Simulation summary

zinc-blende GaP in F-43m, Cl on P's site, charge +2 by DFT (PBEsol) => on-site force constant of Cl (in any direction) 2.4 eV/Å²
chlorine incorporated in place of oxygen in an amorphous oxide of In, Ga and Zn in the atomic ratio 1:4:1, at an O site originally bonded to Zn at 1.96 Å, Zn at 1.98 Å, Ga at 2.02 Å, In at 2.17 Å by HISS (remark: a learned potential made the glass; not checked against measurements; one site in one model) => transition level below conduction band (+1/-1) -0.22 eV
clean W(110), bis(ethylbenzene)molybdenum adsorbed on a full inhibitor layer of acetylacetone (enol) (bound by Hacac → C5H7O2* + ½ H2; 2.7 per nm²), 1.48 nm² cell, gas at 10 Pa by transition-state theory on r²SCAN+rVV10 (remark: not checked against measurements; with estimated vibrations) => log10 of the equilibrium fractional coverage by the intact molecule, ignoring reactions (250 °C) -8.1
Ni3Si in Pm-3m, H trapped at a vacancy of Ni, H next to 5 Ni by DFT (r2SCAN) => Bader charge of H -0.19 e, Bader volume of H 3.2 Å³
reaction Al(iPr-amd)(CH3)* → Al(CH3)* + iPr-amd* on Cu(111), iPr-amd: N,N'-diisopropylacetamidinate by harmonic transition-state theory on rev-vdW-DF2 (remark: this method missed its lab check on barriers; the saddle has no imaginary mode on a rigid slab) => log10 of the forward rate constant in s⁻¹ (200 °C) -1.4, log10 of the forward rate constant in s⁻¹ (300 °C) 1.0, log10 of the forward rate constant in s⁻¹ (400 °C) 2.6, log10 of the backward rate constant in s⁻¹ (300 °C, per site at unit coverages) 9.7
an O vacancy with added H near the interface of amorphous Al2O3 on amorphous InGa3Zn2O8, 5.2 Å into the amorphous Al2O3 from interface 1 by HISS (remark: one site in one model; one charge is only metastable; the passivant doesn't stay bonded at the defect; the same calculation in HSE06 missed its lab check) => transition level above valence band of amorphous InGa3Zn2O8 (+3/+2) 4.50 eV
the reaction Al(CH3CH(CH2)CH3)(CH2CHCH2)* → Al(CH2CHCH2)* + CH3CH(CH2)CH3* on Al/Ni-terminated NiAl(110) by harmonic transition-state theory on optB88-vdW//rev-vdW-DF2 (remark: the same calculation in rev-vdW-DF2 missed its lab check on barriers) => log10 of the forward rate constant in s⁻¹ (200 °C) 5.6, log10 of the forward rate constant in s⁻¹ (300 °C) 6.8, log10 of the forward rate constant in s⁻¹ (400 °C) 7.7, log10 of the backward rate constant in s⁻¹ (300 °C, per site at unit coverages) 11.4
amorphous oxide with a metal composition of In:Ga:Zn = 10:1:1, O atom (bonded to 2 In and 1 Ga; 3.06 Å from the defect) at interstitial H (charge -1; as a hydroxyl; nearest metals In at 2.6 Å, Ga at 2.7 Å, In at 2.7 Å, In at 2.7 Å and In at 2.8 Å) by LAK on r²SCAN geometries (remark: such values missed their lab check; a learned potential made the glass; it may ionize in a larger cell; metals trap two of the electrons, and in HSE06 such forms are almost never as stable as charge +1) => quadrupole coupling C_Q of ¹⁷O -3.31 MHz
diamond-cubic germanium, interstitial Cu (Cu_{i}), charge +1 by DFT (r2SCAN) => distance from Cu to Ge (the 6 nearest Ge) 2.46 Å
m-zirconium(IV) oxide, F-on-O substitution (FO), charge 0, spin 1/2, on the O site with 3 Zr at a mean 2.09 Å, about C1 symmetry, nucleus: Zr with 7 O at 2.03 to 2.29 Å, 3.95 Å from the atom with the most spin by hybrid DFT (HSE06) (remark: hardly checked against measurements for such a metal; much of the isotropic part may be the PAW potential's error; the isotropic part is numerically unsure by about 3 MHz; the orbital term is left out, and may be large; the isotropic part lacks core polarization) => isotropic ⁹¹Zr hyperfine coupling a 6.01 MHz
Si3H8 adsorbate on Ru/Si-terminated RuSi(110) in the CsCl structure by rev-vdW-DF2 (remark: an adsorbate has partly split) => shortest bond from adsorbate Si to surface Ru 2.41 Å, shortest bond from adsorbate H to surface Ru 1.74 Å, longest Si-H bond length within the adsorbate 1.70 Å, longest Si-Si bond length within the adsorbate 2.87 Å
the aqueous equilibrium [Cu(H2O)4]⁺ + HS⁻ ⇌ [Cu(HS)(H2O)] + 3 H2O, ligand, in any protonation state: sulfide by ωB97M-V/SMD//B3LYP-D4 with 12 explicit outer waters (remark: this method missed its lab check; the method's mean absolute error on like measurements is 1.8 log units) => log10 of the binding constant at 25 °C 9.8, standard Gibbs energy of reaction at 25 °C -56.0 kJ/mol